DFT results

With optB88-vdW, we obtain for Ta2Nb2V3N7 (space group C2/m, no. 12) (+2.4% (001) biaxial strain) a calculated band gap of 0.0 eV.